First-principles data

Crystal & Functional & Remark & Valence offset (film less substrate) [eV] & Conduction offset (film less substrate) [eV] \\
\hline
F-43m AlSb(110) on P21/m Zn3Mo2O9(001) & r2SCAN+rVV10 with HSE06 band edges & - & 3.05 & 0.204 \\
BeSe(110) with a CuCl(110) overlayer & r2SCAN+rVV10 with HSE06 band edges & - & -0.0430 & -1.02 \\
Si$_3$Ge(112) [diamond structure (110)] with a CaS(100) overlayer, lattice match 3 & r2SCAN+rVV10 with HSE06 band edges & - & -2.07 & 0.498 \\
Rb$_2$ZnCl$_4$(001) with a ZnV$_2$O$_6$(10$\bar{1}$) overlayer & r2SCAN+rVV10 with HSE06 band edges & - & 0.402 & -1.98 \\
AgInTe$_2$(001) with a LiF(100) overlayer & r2SCAN+rVV10 with HSE06 band edges & - & -3.65 & 7.40 \\
PrBr$_3$(10$\bar{1}$0) with a LaBr$_3$(10$\bar{1}$0) overlayer & r2SCAN+rVV10 with HSE06 band edges & 4f levels left out & -0.0437 & 0.0500 \\
ZnSe(110) with a BaSnO$_3$(110) overlayer & r2SCAN+rVV10 with HSE06 band edges & - & -2.69 & -2.44 \\
ScTaO$_4$(010) with a BaSiF$_6$(10$\bar{1}$0) overlayer & r2SCAN+rVV10 with HSE06 band edges & - & -2.61 & 1.91 \\